DFT results

## amorphous indium gallium zinc oxide with an atomic ratio of In:Ga:Zn = 1:3:6, Zn atom (bonded to 4 O; 2.89 Å from the defect) at an O vacancy with one H 4.2 Å away (charge -1; as H on metal; the missing O was bonded to 1 Ga and 3 Zn; the metals nearest to the vacant site are Zn at 1.4 Å, Zn at 1.4 Å, Zn at 1.6 Å, Zn at 3.4 Å and Zn at 3.4 Å)
r²SCAN results
remark: such values missed their lab check; a learned potential made the glass; metals trap two of the electrons, and in HSE06 such forms are almost never as stable as charge +1; the sign means little, as η is near 1
nuclear quadrupole coupling constant C_Q of ⁶⁷Zn: 35.5 MHz
electric field gradient asymmetry parameter: 0.94

## amorphous In-Zn oxide (In:Zn = 2:1), nearest metal to an H on metal at an O vacancy holding one H (charge +1)
HSE06 ΔSCF on r²SCAN geometries results
remark: not checked against measurements; a learned potential made the glass; some sites aren't minima in HSE06; some sites include a lasting rearrangement of the glass
1σ spread of the In 3d core-level binding-energy shift over 17 sites where that atom is In: 0.27 eV

## amorphous In-Ga-O with In:Ga = 3:1, O atom (bonded to 1 In and 1 Ga; 2.71 Å from the defect) at interstitial H (charge +1; as a hydroxyl; nearest metals In at 2.5 Å, In at 2.7 Å, In at 2.9 Å, In at 3.0 Å and In at 3.1 Å)
r²SCAN results
remark: not checked against measurements; a learned potential made the glass; without the cell's charged background, about 0.2 eV higher per unit of positive charge; with the core hole its sign may differ
initial-state O 1s core-level shift (CLS) from the mean O binding energy in the defect-free film: -0.37 eV
initial-state ΔBE(O 1s) vs. the same atom without the defect: 0.12 eV

## initially bare Mo(110), then modified (added H: 4.8 per nm²), recoil ejection of MoH from the surface, kick along the outward normal to the group MoH as a whole with ligands that it shared with its neighbours, which has 10 Mo-Mo, 1 Mo-H and 2 H-Mo bonds to the surface and whose Mo lies 1.10 Å below the highest atom, 0.84 nm² cell at 0 K
r²SCAN+rVV10 on r²SCAN geometries results
remark: the same calculation in r2SCAN missed its lab check on differences between elements' cohesive energies
neutral MoH removal energy at frozen geometry: 9.03 eV

## HfZrO$_{4}$ (HZO) (Pc, no. 7), hydrogen interstitial neighboring oxygen-site fluorine, at an O site coordinated by 1 Hf and 2 Zr (mean distance 2.11 Å), magnetic moment 0 μB in charge state +2 and 1 μB in charge state +1
HSE06 results
remark: one charge is never the lowest (negative U); the pair isn't bound at some charges; from an extrapolated curve; such values missed their lab check
relaxation energy in charge state +1, from the equilibrium geometry of charge state +2: 0.83 eV
Huang–Rhys factor for lattice relaxation after the charge-state change +2 → +1, evaluated in charge state +1: 19

## m-zirconium dioxide, zirconium-site silicon neighboring oxygen-site carbon, charge -1, spin 1/2, on the O site with 4 Zr at a mean 2.21 Å, about C1 symmetry, nucleus: O with 3 Zr at 2.03 to 2.13 Å, 2.71 Å from the atom with the most spin
HSE06 results
remark: this charge is never the stable one
a$_{iso}$(¹⁷O): -7.04 MHz
uniaxial hyperfine constant b of the oxygen-17 nucleus (A∥ = a + 2b): -2.31 MHz
¹⁷O quadrupole coupling constant: -1.11 MHz
asymmetry parameter η: 0.61
spin-up minus spin-down electron count in the atom's Voronoi cell: 0.015 electrons
atomic s spin population ρ$_{s}$ (PAW sphere): 0.001 electrons

## isolated Al(ads) on biaxially strained Au(111) (ε = −1.5%, compressive)
RPBE results
remark: not checked against measurements
lowest hopping diffusion barrier: 0.070 eV
E$_{a}$ (exchange mechanism, adatom with surface atom): 0.094 eV

## pristine RuAl (110) facet, C atom (bonded to H and 2 C, and to Ru of the surface; one of 3 alike) of intact adsorbed Pt(MeCp)Me3, adsorbate coverage of 1.00 per nm²
PBEsol ΔSCF on r²SCAN+rVV10 geometries results
remark: not checked against measurements; partly dissociated, with a bond stretched by over 18%; at best metastable, as a reacted form is lower
core-level C 1s binding-energy shift (relative to C bonded to H, 2 C and Pt in gaseous Pt(MeCp)Me3, a mean over 3 such atoms, after adding the adsorbate-free surface's work function): -1.48 eV